Ag$_2$GePdSi$_2$Y$_3$ in Amm2, orthorhombic by LAK (remark: doubtful: it includes the strain energy of another functional's geometry) -> alloy formation enthalpy from the P$\bar{6}$2m parent compounds Y$_3$Ag$_3$Si$_2$Ge and Y$_3$Pd$_3$Si$_2$Ge 1.200 meV per atom
AsSe$_2$ in C2/m, monoclinic, freestanding sheet, 2 layers by DFT-LDA -> calculated band-gap energy 0.73 eV
Al$_4$Ge$_2$La$_2$Rh in C2/m, monoclinic, neutral Ge-site vacancy, 36-atom cell, from the pure elements by hybrid DFT (HSE06) (remark: doubtful: it includes the strain energy of another functional's geometry) -> E$_{form}$ 2.44 eV
AlPt$_2$Ti(1 1 0) slab in P4/mmm, tetragonal, 6.0 Å film by hybrid DFT (HSE06) (remark: doubtful: it includes the strain energy of another functional's geometry) -> surface energy per unit area 1.85 J m-2
TaPt2 in Pnma by SevenNet-0 (machine-learned potential) -> Voigt–Reuss–Hill shear modulus 30.83 GPa, modulus of elasticity (Hill average) 88.56 GPa, Poisson's ratio ν$_H$ in the Hill approximation 0.436, longitudinal wave speed c$_L$ in a polycrystal 3.742 km s⁻¹, transverse elastic wave velocity in the polycrystal 1.260 km s⁻¹, θ$_D$ from elastic constants 168.4 K
Cd3Zn2S2Te3 in R3m, (11-20) surface, 4.3 Å film by DFT (PBEsol) -> ionization energy 5.62 eV
S$_8$Se$_2$TaW$_4$ in Cm, monoclinic, freestanding sheet, 1 layer by r2SCAN+D3(BJ) -> average nearest-neighbor distance ⟨d$_{NN}$⟩ 2.424 Å, vertical distance between the top and bottom atoms 3.349 Å, unit-cell parameter a 3.235 Å, unit-cell edge length b 28.03 Å
SrO2 in Immm by GW (G₀W₀@r2SCAN) -> calculated lowest direct band-gap energy E$_{dir}$ 5.269 eV
RbSTl in C2/m, monoclinic by hybrid DFT (HSE06) -> calculated band-gap energy 2.07 eV
Pt$_3$Se$_7$TaTe in Pm, monoclinic, freestanding sheet, 1 layer by rVV10 (remark: doubtful) -> electron work function 4.82 eV
IrPt$_4$Sc$_5$(1 1 0) slab in P4/mmm, tetragonal, 9.3 Å film by DFT (r2SCAN) -> average nearest-neighbor distance ⟨d$_{NN}$⟩ 2.725 Å, z$_{max}$ − z$_{min}$ of the slab's atomic positions 7.033 Å, smallest interatomic separation 2.607 Å
HfTa$_3$V$_8$ in P3m1, trigonal, Bi substituting for Ta (next to 4 Ta and 12 V), 16.7% Bi by TM -> DOS near E$_F$ (about ±0.4 eV) 1.226 states/eV per atom